Calculated properties

| Compound | Space group | System | Method | Remark | Segregation energy at the site closest to the fault plane (negative = bound) [eV] |
|---|---|---|---|---|---|
| WSi2 | I4/mmm | V substituting for W at the (110) stacking fault, R = 1/4[1-11] | r2SCAN | not checked against measurements | -0.203 |